According to HSE06 with spin–orbit coupling, holes in AgBSe2 (space group C2/c) has a (PF/τ)_max (300 K) of 11 ×10¹⁰ W/(m K² s), a (PF/τ)_max (600 K) of 28 ×10¹⁰ W/(m K² s) and a (PF/τ)_max (900 K) of 43 ×10¹⁰ W/(m K² s).
According to r2SCAN with spin–orbit coupling, CB electrons in CuAu-ordered InGaP₂ has a (PF/τ)_max (300 K) of 6.6 ×10¹⁰ W/(m K² s), a (PF/τ)_max (600 K) of 34 ×10¹⁰ W/(m K² s) and a (PF/τ)_max (900 K) of 83 ×10¹⁰ W/(m K² s).
According to HSE06 with spin–orbit coupling, holes in Pb(OH)I (space group Pnma) has a (PF/τ)_max (300 K) of 8.1 ×10¹⁰ W/(m K² s), a (PF/τ)_max (600 K) of 20 ×10¹⁰ W/(m K² s) and a (PF/τ)_max (900 K) of 30 ×10¹⁰ W/(m K² s).
At the HSE06 with spin–orbit coupling level, CB electrons in OsPS (space group P2₁/c) shows a (PF/τ)_max (300 K) of 9.1 ×10¹⁰ W/(m K² s), a (PF/τ)_max (600 K) of 27 ×10¹⁰ W/(m K² s) and a (PF/τ)_max (900 K) of 44 ×10¹⁰ W/(m K² s).
At the HSE06 with spin–orbit coupling level, CB electrons in Ba₂SrTeO₆ (space group R3̄) shows a maximum PF/τ at 600 K with a Seebeck coefficient of at least 100 μV/K in magnitude of 7.3 ×10¹⁰ W/(m K² s) and a maximum PF/τ at 900 K with a Seebeck coefficient of at least 100 μV/K in magnitude of 14 ×10¹⁰ W/(m K² s).
According to r2SCAN with spin–orbit coupling, CB electrons in LiCuO (space group I4/mmm) has a maximum PF/τ at 600 K with a Seebeck coefficient of at least 100 μV/K in magnitude of 18 ×10¹⁰ W/(m K² s).
At the r2SCAN with spin–orbit coupling level, CB electrons in InSe₃ (space group P1) (remark: The undoped crystal's own electrons and holes change the coefficient by 10 μV/K or more up to 10¹⁸ per cm³ at 900 K, and the second set's often at heavier doping and lower temperature too. Those values hang on the gap, and on giving electrons and holes the same relaxation time. r2SCAN usually makes a gap too narrow. HSE06 gives these bands a gap of 1.37 eV) shows a maximum PF/τ at 300 K with a Seebeck coefficient of at least 100 μV/K in magnitude of 5.7 ×10¹⁰ W/(m K² s).
At the r2SCAN with spin–orbit coupling level, CB electrons in SrMgH₄ (space group Cmc2₁) shows a (PF/τ)_max (300 K) of 12 ×10¹⁰ W/(m K² s), a (PF/τ)_max (600 K) of 28 ×10¹⁰ W/(m K² s) and a (PF/τ)_max (900 K) of 43 ×10¹⁰ W/(m K² s).
According to HSE06 with spin–orbit coupling, CB electrons in yttrium oxyfluoride (space group Pnma) has a (PF/τ)_max (300 K) of 9.7 ×10¹⁰ W/(m K² s), a (PF/τ)_max (600 K) of 27 ×10¹⁰ W/(m K² s) and a (PF/τ)_max (900 K) of 44 ×10¹⁰ W/(m K² s).
According to HSE06 with spin–orbit coupling, mobile holes (h⁺) in SrZrSi₃O₉ (space group P6̄c2) has a (PF/τ)_max (300 K) of 13 ×10¹⁰ W/(m K² s), a (PF/τ)_max (600 K) of 24 ×10¹⁰ W/(m K² s) and a (PF/τ)_max (900 K) of 28 ×10¹⁰ W/(m K² s).
According to r2SCAN with spin–orbit coupling, CB electrons in Sr₃Al₃Ge₂SbO₁₄ (space group P321) has a (PF/τ)_max (300 K) of 2.7 ×10¹⁰ W/(m K² s), a (PF/τ)_max (600 K) of 7.5 ×10¹⁰ W/(m K² s) and a (PF/τ)_max (900 K) of 13 ×10¹⁰ W/(m K² s).
At the r2SCAN with spin–orbit coupling level, mobile holes (h⁺) in CdZnSe₂ (space group R3m) shows a (PF/τ)_max (300 K) of 6.5 ×10¹⁰ W/(m K² s), a (PF/τ)_max (600 K) of 21 ×10¹⁰ W/(m K² s) and a (PF/τ)_max (900 K) of 41 ×10¹⁰ W/(m K² s).